Computed values

formula & symmetry & theory & remark & result \\
\hline
InGa4AsN3Sb & Cm & r²SCAN & - & As–neighbour distance averaged over the 4 closest atoms 2.446 Å; N–neighbour distance averaged over the 4 closest atoms 2.081 Å \\
InGa4As3NSb & Cm & r²SCAN & - & As–neighbour distance averaged over the 4 closest atoms 2.491 Å; N–neighbour distance averaged over the 4 closest atoms 2.134 Å \\
zircon-type YAsO$_{4}$ & - & r²SCAN & doubtful: two programs disagree under PBEsol & As–neighbour distance averaged over the 4 closest atoms 1.695 Å \\
monoclinic Co$_{2}$SbAsS$_{2}$ & P2$_{1}$ & HSE & - & As–neighbour distance averaged over the 4 closest atoms 2.387 Å; Sb–neighbour distance averaged over the 4 closest atoms 2.458 Å \\
monoclinic Ga$_{4}$As$_{3}$P & Cm & r²SCAN & - & As–neighbour distance averaged over the 4 closest atoms 2.443 Å; P–neighbour distance averaged over the 4 closest atoms 2.390 Å \\
triclinic Al$_{7}$P$_{4}$Sb$_{2}$As & P1 & r²SCAN & - & As–neighbour distance averaged over the 4 closest atoms 2.466 Å \\
orthorhombic In$_{3}$AlAsP$_{3}$ & Pmm2 & HSE & - & As–neighbour distance averaged over the 4 closest atoms 2.551 Å \\
Na6AsPS8 & Pm & r²SCAN & - & As–neighbour distance averaged over the 4 closest atoms 2.171 Å; P–neighbour distance averaged over the 4 closest atoms 2.050 Å \\
monoclinic In$_{2}$Al$_{2}$PSbAs$_{2}$ & Pm & HSE & - & As–neighbour distance averaged over the 4 closest atoms 2.566 Å; Sb–neighbour distance averaged over the 4 closest atoms 2.694 Å \\
orthorhombic B$_{5}$N$_{3}$AsP & Amm2 & r²SCAN & - & As–neighbour distance averaged over the 4 closest atoms 2.020 Å \\
monoclinic Ga$_{2}$PAs & Cm & HSE & - & As–neighbour distance averaged over the 4 closest atoms 2.445 Å \\